Calculated properties

crystal	space group	system	functional	density of states N(E) averaged over approximately EF ± 0.2 eV [states/eV per atom]	E_strained − E_unstrained [meV/atom]	applied uniaxial stress (σ > 0 for tension) [GPa]
CaMgSb	I4/mmm	-3% uniaxial strain along [001], other dimensions held	BEEF-vdW	0.237	7.241	-2.901